Task: estimate the HSE result for Ti-site Cr (Cr_{Ti}) in tetragonal SrTiO3 (#140) (charge -1, spin 3/2, about C1 symmetry, nucleus: Ti with 6 O at 1.86 to 2.05 Å, 3.84 Å from the atom with the most spin, mean of 3 alike) (remark: not checked against measurements; some of the distortion may be the host's own; its structure isn't quite that of the measured centre).
Answer: quadrupole coupling eQVzz/h of ⁴⁷Ti 3.47 MHz and field-gradient asymmetry η 0.34

Q: What does HSE give for the N-Ta pair (N_{O}–Ta_{Hf}) in monoclinic HfO2 (charge -1, spin 1/2, on the O site with 4 Hf at a mean 2.20 Å, about C1 symmetry, nucleus: Hf with 6 O at 2.05 to 2.26 Å and 1 N at 2.12 Å, 3.34 Å from the atom with the most spin)?
A: The net spin on the atom (in its Voronoi cell) is 0.011 electrons, the net s spin on the atom (in its PAW sphere) is 0.001 electrons and the net d spin on the atom (in its PAW sphere) is 0.011 electrons.